Computed values

DFT (LDA) predicts that a parallel bilayer of MoSi2N4 in AbBcBbA AbBcBbA stacking (at -4% biaxial strain, sites lettered from the bottom, anions in capitals) (remark: not checked against measurements) has an energy relative to AbBcBbA BcCaCcB stacking of 30.05 meV per unit cell and an interlayer spacing between the facing atomic planes of 3.512 Å.
r2SCAN+rVV10 predicts that parallel bilayer WSi<sub>2</sub>N<sub>4</sub>, stacking halfway between AbBcBbA BcCaCcB and AbBcBbA CaAbAaC (sites lettered from the bottom, anions in capitals) (at -4% biaxial strain, sites lettered from the bottom, anions in capitals) (remark: not checked against measurements) has an energy relative to AbBcBbA BcCaCcB stacking of 9.40 meV per unit cell and an interlayer spacing between the facing atomic planes of 3.060 Å.
rev-vdW-DF2 gives a bilayer of WSiGeN4 (N-Ge-N-W-N-Si-N from the bottom) on MoSi2N4 midway between AbBcBbA BcCaCcB and AbBcBbA CaAbAaC stacking (sites lettered from the bottom, anions in capitals, strained to a common lattice) (remark: not checked against measurements) an energy relative to AbBcBbA BcCaCcB stacking of 14.11 meV per unit cell, an interlayer spacing between the facing atomic planes of 3.035 Å and an electrostatic potential step (vacuum above minus below) of 557.9 mV.